| formula | space group | functional | volume [Å³/atom] |
|---|---|---|---|
| ScPd2Hg | Fm-3m | r2SCAN+rVV10 | 17.1 |
| LaTi2Rh2 | P4/nmm, no. 129 | r2SCAN | 19.3 |